Calculated properties

Calculations on the In–N complex (In(Ge)–N(Ge)) in germanium-I (at the measured lattice, charge -1, spin 1/2, about C3v symmetry, nucleus: Ge with 4 Ge at 2.45 to 2.46 Å, 8.27 Å from the atom with the most spin, mean of 6 alike) with DD-PBE0 on HSE06 geometries (remark: the cell is far too small for this state; sensitive to the k-mesh; the isotropic part lacks core polarization) yield a ⁷³Ge isotropic HF parameter a of -14.1 MHz and a ⁷³Ge dipolar hyperfine constant T (A∥ = a_iso + 2T) of -0.27 MHz. With PBEsol on HSE06 geometries, we obtain for a substitutional Tc impurity at the Ge site (Tc(Ge)) in rutile germanium dioxide in P42/mnm (charge 0, spin 3/2, about D2h symmetry, nucleus: Ge with 6 O at 1.86 to 1.92 Å, 2.92 Å from the atom with the most spin, mean of 2 alike) (remark: the isotropic part lacks core polarization) a ⁷³Ge isotropic HF parameter a of -13.2 MHz and a ⁷³Ge dipolar hyperfine constant T (A∥ = a_iso + 2T) of -0.27 MHz.